Computed values

amorphous In3GaZn2O8 capped with amorphous HfO2, O atom (bonded to 1 O at 1.45 Å and 2 Hf at 2.05 to 2.23 Å; bonded to the added O; 0.9 Å into the amorphous HfO2 from the interface) at interstitial O (charge 0; 1.0 Å into the amorphous HfO2 from the interface) in a stack by HSE06 ΔSCF (remark: atoms' shifts narrowly missed their lab check; one small model of the interface) → core-level O 1s binding-energy shift (relative to the mean line inside the amorphous HfO2 without the defect) 1.91 eV
alpha-quartz SiO2 (space group P3_221), copper–carbon complex (Cu_i–C_O), total magnetic moment 1 μB for q = -2 and 0 μB for q = -3, metastable configuration at q = -2 by HSE (remark: one charge is never the lowest (negative U); an unsure charge correction; such values missed their lab check) → relaxation energy (charge -2, from the geometry of charge -3) 1.10 eV, Huang Rhys factor (charge -2, from the geometry of charge -3) 20, effective phonon energy (charge -2, along the -2/-3 configuration coordinate) 45 meV, relaxation energy (charge -3, from the geometry of charge -2) 1.22 eV, Huang Rhys factor (charge -3, from the geometry of charge -2) 21, effective phonon energy (charge -3, along the -2/-3 configuration coordinate) 48 meV
Al(CH3)* + H* → Al* + CH4* on Al/Ru-terminated RuAl(110) by harmonic transition-state theory on r2SCAN+rVV10//rev-vdW-DF2 (remark: the same calculation in rev-vdW-DF2 missed its lab check on barriers; the slab's lower magnetic state isn't used) → log10 of the forward rate constant in s⁻¹ (200 °C, per site at unit coverages) -7.3, log10 of the forward rate constant in s⁻¹ (300 °C, per site at unit coverages) -3.8, log10 of the forward rate constant in s⁻¹ (400 °C, per site at unit coverages) -1.4, log10 of the backward rate constant in s⁻¹ (300 °C, per site at unit coverages) 2.0
monoclinic HfO2, hydrogen–niobium complex (H_i–Nb_Hf), total magnetic moment 1 μB for q = +1 and 0 μB for q = 0, metastable configuration at q = +1 by DD-r2SCAN (remark: a lower electronic state was found; such values missed their lab check) → relaxation energy (charge +1, from the geometry of charge 0) 2.96 eV, relaxation energy (charge 0, from the geometry of charge +1) 2.55 eV